DFT results

| Formula | Space group | Case | Functional | Remark | Result |
|---|---|---|---|---|---|
| GaAs | F-43m, #216 | zinc interstitial at the As-core 90-degree Shockley partial, Burgers vector 1/6⟨112⟩, line along ⟨110⟩, glide plane (111), core structure: glide set, with the double-period reconstruction, one defect per 16.0 Å of line | DFT (r2SCAN) | this method missed its lab check in Si; the core shifts or is rebuilt, so it depends on the defects' spacing; includes the potential of a charged line, which depends on the cell | binding energy to the dislocation (positive if they attract, Fermi level at mid-gap, charge -2 at the core and +2 in the bulk) 2.22 eV |
| Si | Fd-3m | C on Si's site at the Frank partial of interstitial type, Burgers vector 1/3⟨111⟩, line along ⟨110⟩, fault plane (111), core structure: 5/7 ring, with every atom fourfold, one defect per 15.4 Å of line | DFT (r2SCAN) | this method missed its lab check | binding energy to the dislocation (positive if they attract, charge 0) 1.65 eV |
| Ge | Fd-3m | Cu on Ge's site at the 30° Shockley partial, Burgers vector 1/6⟨112⟩, line along ⟨110⟩, glide plane (111), core structure: glide set, with its core atoms paired along the line, one defect per 16.1 Å of line | HSE06 on r2SCAN geometries | the same calculation in r2SCAN missed its lab check in Si; an electronic state is unsure | binding energy to the dislocation (positive if they attract, Fermi level 0.11 eV above the valence band) 1.21 eV; binding energy to the dislocation (positive if they attract, Fermi level 0.61 eV above the valence band) 0.90 eV |
| Cu | Fm-3m | Co on Cu's site at the 1/2⟨110⟩ edge dislocation, Burgers vector 1/2⟨110⟩, line along ⟨112⟩, glide plane (111), one defect per 8.7 Å of line | DFT (PBEsol) | the same calculation in r2SCAN missed its lab check; only the best place tried, as it's hardly bound or is repelled | binding energy to the dislocation (positive if they attract) 0.00 eV |
| SiC | P6_3mc, #186 | O_C at the C core of the basal-plane 90° Shockley partial dislocation, 4H polytype, Burgers vector 1/3⟨1-100⟩, line along ⟨11-20⟩, glide plane (0001), core structure: glide set, with the double-period reconstruction, one defect per 12.3 Å of line | dielectric-dependent r2SCAN hybrid on r2SCAN geometries | the same calculation in r2SCAN missed its lab check in Si | binding energy to the dislocation (positive if they attract, Fermi level at mid-gap, charge 0 at the core and +2 in the bulk) 3.13 eV |
| Ir | Fm-3m | Cu on Ir's site at the 1/2⟨110⟩ edge dislocation, Burgers vector 1/2⟨110⟩, line along ⟨112⟩, glide plane (111), one defect per 9.4 Å of line | DFT (PBEsol) | the same calculation in r2SCAN missed its lab check in other metals | binding energy to the dislocation (positive if they attract) 0.59 eV |
| Ru | P6_3/mmc, #194 | substitutional Zr on the Ru site at a prismatic ⟨a⟩ edge dislocation, Burgers vector 1/3⟨11-20⟩, line along [0001], glide plane (1-100), one defect per 8.5 Å of line | r2SCAN on PBEsol geometries | this method missed its lab check in other metals | binding energy to the dislocation (positive if they attract) 2.40 eV |
| GaN | P6_3mc, #186 | Ga-site Cr at a c-type TSD, Burgers vector [0001], line along [0001], lowest core structure found, one defect per 10.4 Å of line | HSE06 on r2SCAN geometries | the same calculation in r2SCAN missed its lab check in Si | binding energy to the dislocation (positive if they attract, charge +1) 1.16 eV; binding energy to the dislocation (positive if they attract, charge 0) 1.32 eV |
| Nb | Im-3m | interstitial H at the 1/2⟨111⟩ screw dislocation, Burgers vector 1/2⟨111⟩, line along ⟨111⟩, one defect per 8.5 Å of line | DFT (PBEsol) | the same calculation in r2SCAN missed its lab check in other metals | binding energy to the dislocation (positive if they attract) 0.04 eV |
| Mo | Im-3m | W on Mo's site at the 1/2⟨111⟩ 71° mixed dislocation, Burgers vector 1/2⟨111⟩, line along ⟨111⟩, glide plane (110), one defect per 8.1 Å of line | r2SCAN on PBEsol geometries | this method missed its lab check in other metals; only the best place tried, as it's hardly bound or is repelled | binding energy to the dislocation (positive if they attract) -0.02 eV |
| Pd | Fm-3m, #225 | H interstitial at the 1/2⟨110⟩ edge dislocation, Burgers vector 1/2⟨110⟩, line along ⟨112⟩, glide plane (111), one defect per 9.5 Å of line | RPBE on PBEsol geometries | the same calculation in r2SCAN missed its lab check | binding energy to the dislocation (positive if they attract) 0.14 eV |
| W | Im-3m, #229 | substitutional Ru on the W site at the 1/2⟨111⟩ screw dislocation, Burgers vector 1/2⟨111⟩, line along ⟨111⟩, one defect per 8.2 Å of line | DFT (PBEsol) | the same calculation in r2SCAN missed its lab check | binding energy to the dislocation (positive if they attract) 0.77 eV |
| Ta | Im-3m, #229 | C interstitial at the 1/2⟨111⟩ edge dislocation, Burgers vector 1/2⟨111⟩, line along ⟨112⟩, glide plane (110), one defect per 8.0 Å of line | RPBE on PBEsol geometries | the same calculation in r2SCAN missed its lab check | binding energy to the dislocation (positive if they attract) 0.45 eV |